First-principles data

| Formula | Space group | Theory | Saturation magnetisation μ_0M_s [T] | Spin polarization at E_F [%] |
|---|---|---|---|---|
| VPdCu | P4/nmm, No. 129 | r2SCAN meta-GGA | 0.16 | 25 |